Simulation summary

We ran rev-vdW-DF2 on SiH2I* on CH3-precovered Si-terminated t-WSi2(112) (4.8 CH3 per nm²) (1.24 nm² of surface per periodic cell) (remark: the surface itself rearranges) and found that its nearest surface W distance from adsorbate Si is 2.48 Å, its shortest silicon-silicon bond from adsorbate to surface is 2.80 Å, its nearest surface Si distance from adsorbate H is 1.76 Å, its longest silicon-hydrogen bond length in the adsorbate is 1.60 Å and its Si–I bond length in the adsorbate is 2.60 Å.